Calculations on As15Te in P1, no. 1 (intermediate pair configuration) with PBEsol yield a closest separation of the Te atom pair of 3.797 angstrom.